Simulation summary

DFT-r2SCAN gives tetragonal BaMoO₄ (remark: of the electrons alone, at long wavelengths) a birefringence magnitude of 0.00664. DFT-r2SCAN gives rhombohedral neodymium aluminum oxide NdAlO₃ [No. 167] (remark: of the electrons alone, at long wavelengths) a birefringence magnitude of 0.0273. DFT-r2SCAN gives orthorhombic Ba₂TiGe₂O₈ [No. 35] (remark: of the electrons alone, at long wavelengths) a birefringence magnitude of 0.0335. DFT-r2SCAN gives monoclinic Ca₄PrO(BO₃)₃ [No. 8] (remark: of the electrons alone, at long wavelengths) a birefringence magnitude of 0.0327. As measured, LiNbO3 (R3c) has a size of the birefringence of 0.09 (single crystal, at 589 nm). DFT-r2SCAN gives ferroelectric LiNbO3 [R3c] (remark: on the structure from r²SCAN, of the electrons alone, at long wavelengths) a birefringence magnitude of 0.0574. DFT-r2SCAN gives monoclinic calcium indium niobium oxide Ca₂InNbO₆ [No. 14] (remark: of the electrons alone, at long wavelengths) a birefringence magnitude of 0.0266. DFT-r2SCAN predicts that hexagonal perovskite Ba₅Nb₄O₁₅ (remark: of the electrons alone, at long wavelengths) has a birefringence magnitude of 0.128. DFT-r2SCAN gives phenacite-type Li₂MoO₄ (remark: of the electrons alone, at long wavelengths) a birefringence magnitude of 0.00329.